Calculated properties

| compound | space group | case | functional | remark | result |
|---|---|---|---|---|---|
| ordered In0.5Ga0.5N | P3m1 | at p = 6 GPa | PET-OMAD-S (machine-learned potential) | - | volume 12.9 Å^3/atom |
| SrPdNi | Imma | - | r2SCAN meta-GGA | - | computed VBM–CBM gap 0.00 eV |
| CuSnBi | P63mc | at p = 2 GPa | HSE06 hybrid DFT | doubtful: it relaxed to a cell whose proportions differ from the given one's by over 8% | N(E) within ~0.2 eV of E_F 0.344 states/eV per atom |
| ScGa2Al2N5 | R3m | +0.5% isotropic strain within the (0001) plane | r2SCAN meta-GGA | without LO-TO splitting | top zone-centre optical mode 802 1/cm |